Simulation summary

Compound, Case, Theory, Remark, Hf 4f7/2 relative binding energy (substrate line set to zero) [eV]
clean a-HfO2 slab, "surface Hf atom (bonded to 5 O, and to Cl of the adsorbate; 1.9 Å below the adsorbate-free surface's top heavy atom) beside reacted HfCl4 (split into Cl3Hf (on Hf and O) and Cl (on Hf)), coverage = 0.84/nm2", HSE06 ΔSCF on r2SCAN+rVV10 geometries, "its lab check passed, but had no case like this; one small patch, and a learned potential made the glass; other products may be lower; less sure for a transition metal in a compound", -0.17